Computed values

Compound  Symmetry  Case  Functional  Remark  WF [eV]
CuAlAsI  R3m  sheet, 1 layer  PBE+D3(BJ)  doubtful  4.26